gaseous ZnF(acac), name: (acetylacetonato)fluorozinc by G0W0@ωB97X-D3(BJ)//ωB97X-D3(BJ) (remark: not checked against measurements) → vertical ionization energy from occupied level 20 (counted from the HOMO, degenerate levels as one) 18.9 eV, vertical ionization energy from occupied level 21 (counted from the HOMO, degenerate levels as one) 20.0 eV, vertical ionization energy from occupied level 22 (counted from the HOMO, degenerate levels as one) 23.2 eV, vertical ionization energy from occupied level 23 (counted from the HOMO, degenerate levels as one) 24.5 eV, vertical ionization energy from occupied level 24 (counted from the HOMO, degenerate levels as one) 25.3 eV, vertical ionization energy from occupied level 25 (counted from the HOMO, degenerate levels as one) 32.3 eV